DFT results

At the rev-vdW-DF2 level, 6-layer WS2 film, AbA–CaC–BcB–CaC–AbA–BcB stacked from the bottom (stacking written from the bottom layer up, anion sites capitalized) (remark: not checked against measurements) shows a van der Waals gap between the facing atomic planes of layers 1 and 2 from the bottom of 3.051 Å, a van der Waals gap between the facing atomic planes of layers 2 and 3 from the bottom of 3.051 Å, a van der Waals gap between the facing atomic planes of layers 3 and 4 from the bottom of 3.051 Å, a van der Waals gap between the facing atomic planes of layers 4 and 5 from the bottom of 3.051 Å and a van der Waals gap between the facing atomic planes of layers 5 and 6 from the bottom of 3.051 Å.